Computed values

1. intermetallic La8Ir24Ga15Bi (No. 35): r²SCAN shear modulus 86 GPa, Young's modulus 223 GPa
2. intermetallic Hf2CoCuSn2 (No. 122): r²SCAN shear modulus 81 GPa, Young's modulus 201 GPa
3. intermetallic Hf3VMn8 (No. 156): r²SCAN shear modulus 92 GPa, Young's modulus 204 GPa
4. NiIn31Sn16Se16 (nickel indium tin selenide) (No. 3): r2SCAN+rVV10 shear modulus 17 GPa, Young's modulus 45 GPa
5. Sc6In3O2 (scandium indium oxide) (No. 139): r2SCAN+rVV10 shear modulus 38 GPa, Young's modulus 99 GPa
6. gadolinium scandate (GdScO3) (No. 73): r²SCAN shear modulus 68 GPa, Young's modulus 178 GPa
7. AgSbSe (No. 62): r2SCAN+rVV10 shear modulus 9 GPa, Young's modulus 24 GPa
8. Ga4PbSb2Te (I-42m): r2SCAN+rVV10 shear modulus 28 GPa, Young's modulus 70 GPa
9. Ni3B (Pnma): GGA-PBEsol shear modulus 90 GPa, Young's modulus 242 GPa
10. NiZr24W7N48 (nickel zirconium tungsten nitride) (No. 8): r²SCAN shear modulus 81 GPa, Young's modulus 212 GPa
11. intermetallic ZrNbTc2 (No. 225): r²SCAN shear modulus 91 GPa, Young's modulus 239 GPa
12. intermetallic Pd7Au5 (No. 115): r²SCAN shear modulus 44 GPa, Young's modulus 121 GPa
13. ScZr2N3 (P-3m1): r²SCAN shear modulus 169 GPa, Young's modulus 412 GPa
14. NiAs-type SnPt: r²SCAN shear modulus 49 GPa, Young's modulus 133 GPa
15. FeBa2Ge2O7 (No. 113): r²SCAN shear modulus 33 GPa, Young's modulus 87 GPa
16. Y2CuSb4 (yttrium copper antimonide) (No. 115): r2SCAN+rVV10 shear modulus 38 GPa, Young's modulus 99 GPa